- Fe2Ni [P-3m1], (10-10) surface, 16.8 Å film: PW91 (remark: doubtful: it includes the strain energy of another functional's geometry) surface energy per unit area 2.37 J m⁻²